- InAlPAs in P3m1, at 2 GPa: PET-MAD-S 1.6 (machine-learned potential) mean lattice thermal conductivity at 300 K 34.51 W/(m K), lattice thermal conductivity across the c axis at 300 K 37.06 W/(m K), lattice thermal conductivity along the c axis at 300 K 29.42 W/(m K), mean lattice thermal conductivity at 300 K with a single isotope of each element 34.60 W/(m K)
- AgTl3P2Se2 in P-4m2: r2SCAN meta-GGA (remark: doubtful) mean lattice thermal conductivity at 300 K 2.113 W/(m K), lattice thermal conductivity across the c axis at 300 K 2.449 W/(m K), mean lattice thermal conductivity at 300 K with a single isotope of each element 2.120 W/(m K)